Compound, Symmetry, System, Functional, Remark, Result
MoWN2, "P-3m1, no. 164", -, r2SCAN, -, density of states within about 0.2 eV of the Fermi energy 0.426 states/eV per atom; average Fermi velocity 7.614 10⁵ m/s
Sr2PbNbO6, Fm-3m, -, PBEsol, -, calculated band gap Eg 0.00 eV
WNb2Ta2Ge5, "R-3m, no. 166", -, PET-OMat-S (machine-learned potential), -, heat of formation 0.17 eV/atom
AlInSb2, "P-4m2, no. 115", -, PBEsol0, -, calculated minimum direct band gap 1.518 eV
GeSc2Se2Te2, "Imm2, no. 44", -, PBE, -, V/N 26.8 Å³/atom
IrRu, "P-6m2, no. 187", -, PBEsol, -, ρ × λ parallel to the c axis 4.736 10⁻¹⁶ Ω m²
AlGaLu2O6, "R3, no. 146", -, r2SCAN, -, softest optical mode frequency at q = 0 (negative if unstable) 122.8 cm-1
V4NbTa, "F-43m, no. 216", at the lattice parameters of TaNbCr4, LDA, -, density of states within about 0.2 eV of the Fermi energy 1.311 states/eV per atom
Y2GeSiO7, "Cm, no. 8", "under biaxial strain of +1% in the (010) plane, other dimensions fixed", SevenNet-l3i5 (machine-learned potential), -, energy relative to the unstrained structure 2.632 meV per atom; avg. in-plane stress (+ = tension) 2.969 GPa
cubic perovskite CaCsBr3, -, -, PBE, -, V/N 38.5 Å³/atom
ZrNF, "F-43m, no. 216", -0.5% axial strain in the [001] direction, PBEsol, without LO-TO splitting, ω_max(Γ) 530 cm-1
W3TaC2N2, "Pmm2, no. 25", "under biaxial strain of +2% in the (001) plane, other dimensions fixed", MACE-MPA-0 (machine-learned potential), -, energy relative to the unstrained structure 19.42 meV per atom; avg. in-plane stress (+ = tension) 14.24 GPa
In2GaP3, P3m1, -, GFN1-xTB (tight binding), -, G_VRH 29.11 GPa; Hill Young's modulus EH 76.66 GPa; C11 109.5 GPa; C12 48.84 GPa; C13 45.33 GPa; C33 130.4 GPa
InMgAg4La2, "P4/mmm, no. 123", -, PBE, -, density of states within about 0.2 eV of the Fermi energy 0.736 states/eV per atom
PbTi2Ba3O9, "Cmmm, no. 65", -, r2SCAN, -, ρ 6.922 g/cm^3; mean NN distance 2.155 Å; cell parameter a 5.776 Å; lattice parameter b 17.34 Å; c 4.114 Å; average distance from the Pb site to its 6 nearest neighbors 2.134 Å
Ga11ZnCo4, "P2/m, no. 10", -, PBE, -, cell parameter a 6.262 Å; lattice parameter b 6.413 Å; c 6.317 Å; β (conventional cell) 90.10 deg